Task: estimate the r²SCAN with HSE06's shift result for Ga₁₉Te₈₁ glass (at.%) (remark: a learned potential made the glass).
Answer: refractive index at 1550 nm 4.334

Task: estimate the r²SCAN with HSE06's shift result for Ge₈Te₇₆Se₁₆ glass (at.%) (remark: a learned potential made the glass).
Answer: refractive index at 1550 nm 4.517